DFT results

## rubidium yttrium oxide RbYO2 [No. 194]
PET-OMat-S (machine-learned potential) results
elastic constant C44: 25.67 GPa
Voigt-Reuss-Hill Poisson ratio ν_VRH: 0.260
longitudinal wave speed cL in a polycrystal: 5.265 km s⁻¹
vt (polycrystal): 2.999 km s⁻¹
Debye temperature derived from elastic moduli: 382.8 K

## TiCuAl2 [P4/mmm]
EAM (force field) results
remark: doubtful: it relaxed to a cell whose proportions differ from the given one's by over 8%
cell volume per atom: 15.8 Å³ per atom

## barium lanthanum ruthenium oxide BaLaRuO4 [No. 107]
MGGAC results
total magnetic moment per atom: 0.14 Bohr magnetons per atom

## HgGaAlS3Se [No. 1], -3% biaxial strain in the (010) plane
r2SCAN results
cell volume per atom: 22.8 Å³ per atom

## NaAlHfO4 [I-4]
MACE-MPA-0 (machine-learned potential) results
G_VRH: 22.72 GPa
aggregate Young's modulus Y (VRH): 57.95 GPa
elastic constant C11: 67.99 GPa
elastic constant C12: 24.33 GPa
elastic constant C13: 34.13 GPa
elastic constant C33: 66.61 GPa

## strontium calcium bismuth oxide SrCaBi2O6 [No. 146]
N12 results
bulk modulus B: 88 GPa

## nickel bismuth telluride NiBiTe [No. 31]
r2SCAN results
heat of formation: -0.16 eV/atom

## K2TlInCl8 [I-4]
AM05 results
calculated smallest direct gap: 2.726 eV

## vanadium gold carbide V2AuC [No. 160]
r2SCAN results
cell volume per atom: 12.4 Å³ per atom

## Si2Te [No. 63]
r²SCAN+rVV10 results
cell volume per atom: 25.9 Å³ per atom

## yttrium indium scandium telluride YInSc2Te2 [No. 99]
TM results
cell volume per atom: 25.6 Å³ per atom

## Sr4Mg4SiGe3 [Pm]
HSE06 results
electron band mass: 0.36 m0

## SbSe2S3F [No. 1]
rVV10 results
heat of formation: -0.46 eV/atom

## GaAl2InAs2PSb [No. 6]
HSE06 results
heat of formation: -0.41 eV/atom

## Bi2Se3 [P21/m], -4.5% biaxial strain in the (100) plane
PBEsol results
calculated smallest direct gap: 0.815 eV
experiment: unstrained Bi2Se3 (tetradymite, R-3m): band gap = 0.27 eV (298 K)

## aluminum indium phosphide AlIn5P6 [No. 162]
PBEsol results
average DOS within approximately ±0.4 eV of the Fermi level: 0.355 states/eV per atom
G_VRH: 29.90 GPa
aggregate Young's modulus Y (VRH): 80.35 GPa
Γ-point frequency of the computational cell's topmost phonon branch: 273.5 cm-1
Voigt-Reuss-Hill Poisson ratio ν_VRH: 0.344
longitudinal wave speed cL in a polycrystal: 4.790 km s⁻¹

## TaPtCu4 [F-43m]
EAM (force field) results
G_VRH: 66.37 GPa
aggregate Young's modulus Y (VRH): 177.7 GPa
elastic constant C11: 256.0 GPa
elastic constant C12: 146.8 GPa
elastic constant C44: 75.63 GPa
Voigt-Reuss-Hill Poisson ratio ν_VRH: 0.338

## cobalt vanadium silicide Co2VSi2 [No. 139]
PBEsol results
lowest zone-center optical phonon frequency (negative if imaginary): 133.1 cm-1

## sodium calcium cadmium antimonide NaCaCdSb [No. 216]
PBEsol results
cell volume per atom: 26.3 Å³ per atom

## cesium magnesium bromide Cs2MgBr4 [No. 139]
vdW-DF-C09 results
heat of formation: -2.12 eV/atom

## Hf2CrAuC [P4/mmm], at 4 GPa
HSE12s results
cell volume per atom: 15.2 Å³ per atom

## PNS [P32]
TM results
heat of formation: -0.10 eV/atom

## TaNbRu6 [P4/mmm]
r²SCAN+SOC results
average DOS within approximately ±0.2 eV of the Fermi level: 1.097 states/eV per atom

## lanthanum yttrium palladium oxide LaY3Pd4O10 [No. 6], -1.2% biaxial strain in the (001) plane
r2SCAN results
E_strained − E_unstrained: 2.922 meV/atom
mean in-plane stress (negative in compression): -3.074 GPa